First-principles data

When interstitial H near the interface of nitrided SiO2 on Si0.75Ge0.25(110) strained to Si (depth of 0.5 Å in amorphous SiO$_2$ from interface 1, 1 N neighbor(s) in charge state +1, 1 Si neighbor(s) in charge state -1) is calculated with HSE06 (remark: one site in one model; one charge is only metastable; the H stays a proton, with its electrons on the stack's own atoms; this method missed its lab check; includes rebonding), the ε$_{vert}$(0→+1) − E$_{VBM}$(Si$_{0.75}$Ge$_{0.25}$) is 0.58 eV, the Franck-Condon shift in the final state of the 0 → +1 charge transition is 0.82 eV and the ΔQ (+1/0) is 4.1 amu^½ Å.

When N on Si's site near the interface of pseudomorphic Si0.75Ge0.25 on Si(001) (2.4 Å on the Si side of interface 1, site bonded to 4 Si atoms) is calculated with HSE06 (remark: one site in one model; this method missed its lab check), the ε$_{vert}$(0→-1) − E$_{VBM}$(Si$_{0.75}$Ge$_{0.25}$) is 0.81 eV, the Franck-Condon shift in the final state of the 0 → -1 charge transition is 0.19 eV, the ε$_{vert}$(-1→0) − E$_{VBM}$(Si$_{0.75}$Ge$_{0.25}$) is 0.34 eV, the Franck-Condon shift in the final state of the -1 → 0 charge transition is 0.28 eV and the ΔQ (0/-1) is 2.2 amu^½ Å.